First-principles data

compound	space group	case	method	remark	result
TaIrSi	Pnma	Zr substituting for Ta, 1 in 8	r2SCAN+SOC	-	N(E) within ~0.4 eV of EF 0.320 states/eV per atom
HfRhCuZn	F-43m	Ti substituting for Hf, 1 in 8	r²SCAN	-	energy of substitution 0.1 eV
BaPd₂SnSb	P4/nmm	-	PBEsol	doubtful	N(E) within ~0.2 eV of EF 0.488 states/eV per atom
ScZrPd₄Ga₂	P6̄m2	platinum on the palladium site (next to 3 Ga, 4 Pd, 3 Sc and 1 Zr), substitution level 1/16	PET-OMat-S (machine-learned potential)	-	energy of substitution -0.4 eV
NbIr	-	thin film exposing the (101) face, film thickness ~9 Å	PBEsol	-	N(E) within ~0.2 eV of EF 0.878 states/eV per atom
Hg2SnGeAs4	I-4	-	TPSS	-	calculated E_LUMO − E_HOMO 0.018 eV
TaSnS₃Se	P3m1	nitrogen on the sulfur site (site 2 of 3), substitution level 1/12	rVV10	doubtful	energy of substitution 2.3 eV
V₃Mo₂Rh	P4/mmm	(110)-oriented surface, 4.3-Å-thick slab	HSE06	-	calculated VBM–CBM gap 0.0 eV
CuSnSb	P3m1	(112̄0)-oriented surface, 10.1-Å-thick slab	HSE06	-	N(E) within ~0.2 eV of EF 0.303 states/eV per atom
RbKAgP	P21/m	neutral P vacancy, 32-atom cell	r²SCAN	-	avg. 1NN radial relaxation around the defect (+ outward, − inward) -0.012 angstrom; maximum host-atom displacement 0.213 angstrom
ordered CdS₀.₂Se₀.₈	I4̄m2	(100)-oriented surface, 6.4-Å-thick slab	HSE06	-	electron affinity (EA) 3.8 eV
SrAgCrTe₃	P2₁/m	(010)-oriented surface, 6.3-Å-thick slab	LDA	-	largest on-site spin moment 3.411 Bohr magnetons
Ti₂NbAl₅	I4/mmm	(100)-oriented surface, 7.8-Å-thick slab	r²SCAN	-	N(E) within ~0.2 eV of EF 0.632 states/eV per atom
GaAl3P2As2	Amm2	-	PET-OMat-S+D3(BJ) (machine-learned potential)	-	cell volume per atom 21 Å^3/atom
MnBiS₂Br	C2/m	neutral manganese vacancy (next to 4 Br and 2 S), 30 atoms/cell	PBE0	not the ground state	calculated maximum gap around the Fermi energy 1.214 eV; calculated E_LUMO − E_HOMO 0.000 eV; total spin moment per cell 23 Bohr magnetons; largest on-site spin moment 4.471 Bohr magnetons
Si7C	Pm	Mg substituting for Si (site 2 of 7), 1 in 28	PBEsol	-	energy of substitution 0.8 eV
TiCu₂	Fd3̄m	cobalt on the copper site, substitution level 1/16	optB86b-vdW	doubtful	N(E) within ~0.4 eV of EF 1.106 states/eV per atom; spin polarization near EF 30.35 %; total spin moment per cell 12.13 Bohr magnetons; largest on-site spin moment 1.043 Bohr magnetons
SnGe6	P-1	Al substituting for Sn, 1 in 4	LDA	-	energy of substitution 0.0 eV
W3VS7Te	P3m1	-	HSE06+D3(BJ)	-	N(E) within ~0.4 eV of EF 0.065 states/eV per atom; spin polarization near EF 16.89 %; largest on-site spin moment 1.115 Bohr magnetons
IrCoGe₄	P4/mmm	(101)-oriented surface, 10.0-Å-thick slab	PBEsol	-	N(E) within ~0.2 eV of EF 0.672 states/eV per atom
Zr₂AuAl₂	P4/mbm	(100)-oriented surface, 19.7-Å-thick slab	PBEsol	-	N(E) within ~0.2 eV of EF 0.538 states/eV per atom
Sr₂SnI₆	R3̄m	neutral tin interstitial, 36-atom cell, chemical potentials of the pure elements	r2SCAN+D3(BJ)	-	formation enthalpy 3.1 eV
SnGe4Si	P3m1	Bi substituting for Ge (next to 1 Si and 3 Sn), 1 in 16	SCAN	doubtful: it includes the strain energy of another functional's geometry	energy of substitution 1.2 eV
Sr₂Au₆Ga₃	R3̄c	cadmium on the gallium site, substitution level 1/12	SCAN+rVV10	-	N(E) within ~0.4 eV of EF 0.324 states/eV per atom
AgCu₂	I4/mmm	(110)-oriented surface, 9.6-Å-thick slab	r2SCAN+SOC	doubtful: it includes the strain energy of another functional's geometry	γ_surf 1.3 J/m²
vanadium monosulfide	P6̄m2	titanium on the vanadium site, substitution level 1/18	PBEsol	-	N(E) within ~0.4 eV of EF 0.684 states/eV per atom
Ru₂Ni₂Cu₃	R3m	(112̄0)-oriented surface, 5.1-Å-thick slab	PET-OMat-S (machine-learned potential)	-	γ_surf 2.1 J/m²
In₇AsSb₆	Cm	-	r²SCAN	-	N(E) within ~0.4 eV of EF 0.061 states/eV per atom
TiRu₄Ge₃	I4/mmm	manganese on the titanium site, substitution level 1/4	r²SCAN	-	N(E) within ~0.4 eV of EF 0.228 states/eV per atom; spin polarization near EF 21.39 %; total spin moment per cell 3.683 Bohr magnetons; largest on-site spin moment 3.744 Bohr magnetons
Ca₃Mg₇Ag₄	C2/m	indium on the magnesium site (site 2 of 4), substitution level 1/21	r2SCAN+SOC	-	N(E) within ~0.4 eV of EF 0.491 states/eV per atom
MgCd₂S₂Te	P3m1	(112̄0)-oriented surface, 8.5-Å-thick slab	HSE06	-	electron affinity (EA) 3.6 eV
BaIrGaO₆	P312	(112̄0)-oriented surface, 5.2-Å-thick slab	r²SCAN	-	γ_surf 0.5 J/m²